Calculations on trigonal HfNb3Sn2C2 in P3m1 with r2SCAN yield a 400–700 nm absorption cross section per volume of a sphere in water in the small-particle limit of 15 μm²/μm³ and a 700–1350 nm absorption cross section per volume of a sphere in water in the small-particle limit of 5.7 μm²/μm³.